First-principles data

When the reaction Si-C + NH3 → Si-NH2 + H-C of one molecule with one Si-C bond in a-SiCN:H with 39 at.% H (modeled as Si36N22C28H54) (site selected as typical, Si–C distance 1.85 Å, first shell of 1 N and 3 C for the attacked Si, 1 H and 3 Si for the leaving C, Si–C–neighbor angles 104°, 111°, 116°) is calculated with transition-state theory on r2SCAN+rVV10 (remark: not checked against measurements; the glass is a bond-switching model; no tunnelling or back reaction), the log10 of the prefactor in s⁻¹ (including the zero-point term, 25 °C) is 10.5, the log10 of the rate constant in s⁻¹ (once the molecule is beside the bond, 400 °C) is -17.0, the log10 of the rate per bond in s⁻¹ (in equilibrium with the gas at 1 bar, 400 °C) is -19.2, the log10 of the prefactor in s⁻¹ (including the zero-point term, 400 °C) is 9.9, the log10 of the rate constant in s⁻¹ (once the molecule is beside the bond, 900 °C) is -5.7 and the log10 of the rate per bond in s⁻¹ (in equilibrium with the gas at 1 bar, 900 °C) is -8.7.
We ran transition-state theory on r2SCAN+rVV10 on the reaction Si-CH3 + HCl → Si-Cl + CH4 of one molecule with one Si-CH3 bond in organosilicate glass (SiCOH) with one methyl group to three Si (modelled as Si30C10O55H30) (at one 1.84 Å bond picked for a low transition state, with the attacked Si bonded to 3 O and 1 C, and the leaving C to 3 H and 1 Si at angles of 111°, 111° and 111° to the bond) (remark: not checked against measurements; the glass is a bond-switching model; no tunnelling or back reaction) and found that its log10 of the prefactor in s⁻¹ (including the zero-point term, 900 °C) is 12.4.
We ran transition-state theory on r2SCAN+rVV10 on the reaction Si-CH3 + HCl → Si-Cl + CH4 of one molecule with one Si-CH3 bond in a-SiC:H (42 at.% H, Si40C44H60) (at one 1.88 Å bond picked for a low transition state and as typical, with the attacked Si bonded to 4 C, and the leaving C to 3 H and 1 Si at angles of 106°, 108° and 120° to the bond) (remark: not checked against measurements; the glass is a bond-switching model; a higher saddle may lie on the way; no tunnelling or back reaction) and found that its log10 of the prefactor in s⁻¹ (including the zero-point term, 25 °C) is 13.5, its log10 of the rate constant in s⁻¹ (once the molecule is beside the bond, 400 °C) is 6.5, its log10 of the rate per bond in s⁻¹ (in equilibrium with the gas at 1 bar, 400 °C) is -3.7, its log10 of the prefactor in s⁻¹ (including the zero-point term, 400 °C) is 13.1, its log10 of the rate constant in s⁻¹ (once the molecule is beside the bond, 900 °C) is 9.2 and its log10 of the rate per bond in s⁻¹ (in equilibrium with the gas at 1 bar, 900 °C) is 0.2.
We ran transition-state theory on r2SCAN+rVV10 on the reaction Si-C + H2O → Si-OH + H-C of one molecule with one Si-C bond in organosilicate glass (SiCOH) with CH2 as a quarter of its bridges (modelled as Si32C16O48H32) (at one 1.86 Å bond picked for a low transition state, with the attacked Si bonded to 3 O and 1 C, and the leaving C to 2 H and 2 Si at angles of 110°, 110° and 112° to the bond) (remark: not checked against measurements; the glass is a bond-switching model; no tunnelling or back reaction) and found that its log10 of the prefactor in s⁻¹ (including the zero-point term, 900 °C) is 11.3.
When the reaction Si-H + HF → Si-F + H2 of one molecule with one Si-H bond in amorphous SiN:H containing 20 at.% hydrogen (modeled as Si44N62H26) (one typical 1.47 Å bond, first coordination shell of the target Si: 1 × H at 1.47 Å and 3 × N at 1.74, 1.75, 1.77 Å, leaving H 1-fold coordinated by Si) is calculated with transition-state theory on r2SCAN+rVV10 (remark: not checked against measurements; the glass is a bond-switching model; no tunnelling or back reaction), the log10 of the prefactor in s⁻¹ (including the zero-point term, 25 °C) is 13.7, the log10 of the rate constant in s⁻¹ (once the molecule is beside the bond, 400 °C) is -1.6, the log10 of the rate per bond in s⁻¹ (in equilibrium with the gas at 1 bar, 400 °C) is -3.0, the log10 of the prefactor in s⁻¹ (including the zero-point term, 400 °C) is 13.1, the log10 of the rate constant in s⁻¹ (once the molecule is beside the bond, 900 °C) is 4.5 and the log10 of the rate per bond in s⁻¹ (in equilibrium with the gas at 1 bar, 900 °C) is 0.8.
We ran transition-state theory on r2SCAN+rVV10 on the reaction Si-CH3 + CH3OH → Si-OCH3 + CH4 of one molecule with one Si-CH3 bond in methyl-terminated OSG (SiCOH) with Me/Si ≈ 0.67 (Si27C18O45H54 cell) (attack on Si bonded to 3 O and 1 C, cleaving one 1.83 Å bond to C that carries 3 H and 1 Si, at 111°, 111° and 111° to that bond, site chosen for low TS energy) (remark: not checked against measurements; the glass is a bond-switching model; no tunnelling or back reaction) and found that its log10 of the prefactor in s⁻¹ (including the zero-point term, 900 °C) is 12.0.
We ran transition-state theory on r2SCAN+rVV10 on the reaction Si-O + HBr → Si-Br + H-O of one molecule with one Si-O bond in SiO2 glass (for one representative 1.61 Å Si–O bond, attacked Si coordinated by 4 O, leaving O by 2 Si, Si–O–Si angle 158°) (remark: not checked against measurements; a learned potential made the glass; rough, as the saddle's unstable mode wasn't resolved; no tunnelling or back reaction) and found that its log10 of the prefactor in s⁻¹ (including the zero-point term, 25 °C) is 10.7, its log10 of the rate constant in s⁻¹ (once the molecule is beside the bond, 400 °C) is -3.2, its log10 of the rate per bond in s⁻¹ (in equilibrium with the gas at 1 bar, 400 °C) is -8.2, its log10 of the prefactor in s⁻¹ (including the zero-point term, 400 °C) is 11.3, its log10 of the rate constant in s⁻¹ (once the molecule is beside the bond, 900 °C) is 3.1 and its log10 of the rate per bond in s⁻¹ (in equilibrium with the gas at 1 bar, 900 °C) is -2.6.
We ran transition-state theory on r2SCAN+rVV10 on the reaction Si-N + H2 → Si-H + H-N of one molecule with one Si-N bond in Si3N4 glass (attack on the Si of an SiN4 unit at one 1.79 Å bond chosen for a low saddle point, leaving N shared by 3 Si at 108° and 123° to that bond) (remark: not checked against measurements; a learned potential made the glass; other bonds change too; no tunnelling or back reaction) and found that its log10 of the prefactor in s⁻¹ (including the zero-point term, 25 °C) is 13.2, its log10 of the rate constant in s⁻¹ (once the molecule is beside the bond, 400 °C) is 8.0, its log10 of the rate per bond in s⁻¹ (in equilibrium with the gas at 1 bar, 400 °C) is -5.6, its log10 of the prefactor in s⁻¹ (including the zero-point term, 400 °C) is 12.8, its log10 of the rate constant in s⁻¹ (once the molecule is beside the bond, 900 °C) is 9.9 and its log10 of the rate per bond in s⁻¹ (in equilibrium with the gas at 1 bar, 900 °C) is -0.5.
When the reaction Si-O + HCl → Si-Cl + H-O of one molecule with one Si-O bond in Si2N2O glass (one site selected for a low-lying transition state and product, d(Si–O) = 1.63 Å, ∠Si–O–Si = 120°, attacked Si with 3 O and 1 N neighbors, leaving O with 2 Si) is calculated with transition-state theory on r2SCAN+rVV10 (remark: not checked against measurements; a learned potential made the glass; the attacked bond doesn't fully break; no tunnelling or back reaction), the log10 of the prefactor in s⁻¹ (including the zero-point term, 900 °C) is 12.6.
We ran transition-state theory on r2SCAN+rVV10 on the reaction Si-O + NH3 → Si-NH2 + H-O of one molecule with one Si-O bond in Si40O40N18C10H14 model of amorphous SiOCN with 11 at.% hydrogen (for one representative 1.64 Å Si–O bond, attacked Si coordinated by 4 O, leaving O by 2 Si, Si–O–Si angle 114°) (remark: not checked against measurements; the glass is a bond-switching model; the search may have missed a lower form; no tunnelling or back reaction) and found that its log10 of the prefactor in s⁻¹ (including the zero-point term, 900 °C) is 13.8.
We ran transition-state theory on r2SCAN+rVV10 on the reaction Si-O + HF → Si-F + H-O of one molecule with one Si-O bond in amorphous Si4O5N2 (at one 1.64 Å bond picked for a low transition state, with the attacked Si bonded to 3 O and 1 N, and the leaving O to 2 Si at an angle of 94° to the bond) (remark: not checked against measurements; a learned potential made the glass; no tunnelling or back reaction) and found that its log10 of the prefactor in s⁻¹ (including the zero-point term, 900 °C) is 12.4.
When the reaction Si-C + H2O → Si-OH + H-C of one molecule with one Si-C bond in a-SiCN:H with 21 at.% H (modeled as Si46N32C26H28) (site selected as typical, Si–C distance 1.9 Å, first shell of 2 N and 2 C for the attacked Si, 2 H and 2 Si for the leaving C, Si–C–neighbor angles 107°, 110°, 112°) is calculated with transition-state theory on r2SCAN+rVV10 (remark: not checked against measurements; the glass is a bond-switching model; other bonds change too; includes the molecule's move from another atom, where it may react more easily; no tunnelling or back reaction), the log10 of the prefactor in s⁻¹ (including the zero-point term, 25 °C) is 14.7, the log10 of the prefactor in s⁻¹ (including the zero-point term, 400 °C) is 13.9 and the log10 of the prefactor in s⁻¹ (including the zero-point term, 900 °C) is 13.7.
When the reaction Si-O + HF → Si-F + H-O of one molecule with one Si-O bond in SiOₓ (amorphous, x = 1.5, cell formula Si44O66) (at one Si–O bond (1.65 Å) chosen for its low-lying transition state, where the attacked Si has 3 O and 1 Si neighbors and the leaving O has 2 Si neighbors and a bond angle of 136°) is calculated with transition-state theory on r2SCAN+rVV10 (remark: not checked against measurements; the glass is a bond-switching model; the highest of 2 saddles; no tunnelling or back reaction), the log10 of the prefactor in s⁻¹ (including the zero-point term, 25 °C) is 12.2, the log10 of the rate constant in s⁻¹ (once the molecule is beside the bond, 400 °C) is 6.3, the log10 of the rate per bond in s⁻¹ (in equilibrium with the gas at 1 bar, 400 °C) is 2.8, the log10 of the prefactor in s⁻¹ (including the zero-point term, 400 °C) is 11.8, the log10 of the rate constant in s⁻¹ (once the molecule is beside the bond, 900 °C) is 8.5 and the log10 of the rate per bond in s⁻¹ (in equilibrium with the gas at 1 bar, 900 °C) is 3.9.
When the reaction Si-O + NH3 → Si-NH2 + H-O of one molecule with one Si-O bond in amorphous SiOₓ with x = 1.75 (modelled as Si40O70) (at one 1.63 Å bond picked for a low transition state, with the attacked Si bonded to 4 O, and the leaving O to 2 Si at an angle of 140° to the bond) is calculated with transition-state theory on r2SCAN+rVV10 (remark: not checked against measurements; the glass is a bond-switching model; no tunnelling or back reaction), the log10 of the prefactor in s⁻¹ (including the zero-point term, 25 °C) is 14.8, the log10 of the rate constant in s⁻¹ (once the molecule is beside the bond, 400 °C) is 5.8, the log10 of the rate per bond in s⁻¹ (in equilibrium with the gas at 1 bar, 400 °C) is 1.9, the log10 of the prefactor in s⁻¹ (including the zero-point term, 400 °C) is 13.6, the log10 of the rate constant in s⁻¹ (once the molecule is beside the bond, 900 °C) is 8.8 and the log10 of the rate per bond in s⁻¹ (in equilibrium with the gas at 1 bar, 900 °C) is 3.5.
We ran transition-state theory on r2SCAN+rVV10 on the reaction C=C + HF → C(F)-CH of one molecule with one C=C bond in C96H54 model of a-C:H at 36 at% H (at one 1.34 Å bond picked for a low transition state, with the attacked C bonded to 3 C, and the double bond's other C to 1 H and 2 C at angles of 116° and 128° to the bond) (remark: not checked against measurements; the glass is a bond-switching model; no tunnelling or back reaction) and found that its log10 of the prefactor in s⁻¹ (including the zero-point term, 25 °C) is 13.5, its log10 of the rate constant in s⁻¹ (once the molecule is beside the bond, 400 °C) is 6.1, its log10 of the rate per bond in s⁻¹ (in equilibrium with the gas at 1 bar, 400 °C) is 2.2, its log10 of the prefactor in s⁻¹ (including the zero-point term, 400 °C) is 13.0, its log10 of the rate constant in s⁻¹ (once the molecule is beside the bond, 900 °C) is 8.9 and its log10 of the rate per bond in s⁻¹ (in equilibrium with the gas at 1 bar, 900 °C) is 3.9.
When the reaction Sc-O + H2O → Sc-OH + H-O of one molecule with one Sc-O bond in Sc2O3 glass (at one 2.11 Å bond picked for a low transition state and for a low product, with the attacked Sc bonded to 6 O, and the leaving O to 4 Sc at angles of 101°, 104° and 113° to the bond) is calculated with transition-state theory on r2SCAN+rVV10 (remark: not checked against measurements; a learned potential made the glass; the attacked bond doesn't fully break; no tunnelling or back reaction), the log10 of the prefactor in s⁻¹ (including the zero-point term, 25 °C) is 13.8, the log10 of the prefactor in s⁻¹ (including the zero-point term, 400 °C) is 13.4 and the log10 of the prefactor in s⁻¹ (including the zero-point term, 900 °C) is 13.4.